Computed values

| crystal | symmetry | case | functional | N(E) within ~0.4 eV of EF [states/eV per atom] |
|---|---|---|---|---|
| IrPtNi₂Si₄ | Pm, no. 6 | germanium atom occupying a silicon lattice site (next to 2 Ir, 3 Ni and 1 Pt), with 25% germanium | r2SCAN+rVV10 | 0.295 |
| ordered Ta₀.₅Nb₀.₅N | P6̄m2, no. 187 | - | DFT-PBE | 0.192 |
| CoSi₂ | R3̄m, no. 166 | gold atom occupying a cobalt lattice site, doped at 1 in 8, biaxially strained by -1% in the (111) plane | SCAN | 0.262 |
| In₂GaTe₃ | P3̄m1, no. 164 | germanium atom occupying a gallium lattice site, 1 out of 4 | WC | 0.442 |